DFT results

Formula & Theory & Remark & Reaction enthalpy at 298 K [kJ/mol] & Reaction entropy at 298 K and 1 bar [J/(mol K)] \\
\hline
the gas-phase reaction GaH2Me → GaH + CH4 & PBE0-D3(BJ) & not checked against measurements & 50.7 & 116 \\